[r2SCAN] Y_Pt substitutional defect at the interface between PtSi(110) and Si(111), 1.3×10¹⁴ per cm² (remark: another sort of site lies lower; a lone dopant may differ; an idealized interface; this method failed its lab check): electron barrier = 0.25 eV, hole barrier = 0.52 eV
[r²SCAN+rVV10 with HSE06 band edges] Fm-3m HfO2(110) on Pnna GeAsSe(001): valence offset (film less substrate) = -0.91 eV, conduction offset (film less substrate) = 2.25 eV